Computed values

compound & space group & system & theory & remark & result \\
\hline
double perovskite CaMoO₆Sr₂ & - & Co substitutional on Mo (Co(Mo)) & r2SCAN with HSE06 band edges & - & no-phonon line energy for hole trapping by the defect in charge state -2 2.18 eV; E_rel (h⁺ capture at q = -2) 0.68 eV; mean phonon energy ħω for hole capture at q = -2 57 meV; lower bound to the Huang-Rhys S factor for hole capture at a centre in charge state -2 11.8; classical energy barrier for hole capture by multiphonon emission at charge -2 0.83 eV; Eem (radiative h⁺ capture, initial charge -2) 1.50 eV \\
GaAl3As4 & P-43m & interstitial As & r2SCAN with HSE06 band edges & further charges may be stable & no-phonon line energy for hole trapping by the defect in charge state -1 0.99 eV; E_rel (h⁺ capture at q = -1) 0.18 eV; mean phonon energy ħω for hole capture at q = -1 32 meV; lower bound to the Huang-Rhys S factor for hole capture at a centre in charge state -1 5.8; classical energy barrier for hole capture by multiphonon emission at charge -1 0.90 eV; Eem (radiative h⁺ capture, initial charge -1) 0.81 eV \\
beta-N₄Si₃ & - & Pt interstitial defect (Ptᵢ) & HSE06 hybrid DFT & further charges may be stable & E_ZPL (electron capture, initial charge +1) 3.91 eV; relaxation energy E_rel (electron capture, initial charge +1) 1.41 eV; mean energy of the phonons coupled to electron capture by a center of charge +1 55 meV; classical barrier for nonradiative electron capture in the +1 charge state 1.11 eV; photoluminescence peak energy for radiative recombination of a conduction-band electron with the defect in charge state +1 2.50 eV; PL band width W(300 K) for electron capture by the +1 state 0.74 eV \\
Ac3Si2S8I & C2/c & S on Si's site & r2SCAN+rVV10 with HSE06 band edges & further charges may be stable & E_ZPL (electron capture, initial charge -1) 2.06 eV; relaxation energy E_rel (electron capture, initial charge -1) 0.82 eV; mean energy of the phonons coupled to electron capture by a center of charge -1 29 meV; S (Huang–Rhys, lower bound) for e⁻ capture at q = -1 28.2; classical barrier for nonradiative electron capture in the -1 charge state 0.47 eV; photoluminescence peak energy for radiative recombination of a conduction-band electron with the defect in charge state -1 1.24 eV \\